Task: estimate the DFT (r2SCAN) result for Zr at the coincidence interface of Al(111) with Ti-terminated TiN(111) (one solute atom per 0.90 nm², matched at 13:12 surface cells, rotated by 16.1°, TiN strained by -1.7% and -1.7%) (remark: not checked against measurements; an idealized interface, with no sites tried inside the TiN; may depend on the cell's size; the fracture surfaces are metastable; the conductor would break within itself first).
Answer: solute segregation energy to the free TiN fracture surface relative to a substitutional site in bulk Al (negative if bound) 1.67 eV